Simulation summary

When O at the (10-13)[1-210] symmetric tilt grain boundary in hcp Ru (most stable interstitial site, one solute atom per 0.67 nm²) is calculated with r²SCAN (remark: this method missed its lab check), the segregation energy from an interstitial site in bulk Ru (negative if bound) is -1.08 eV.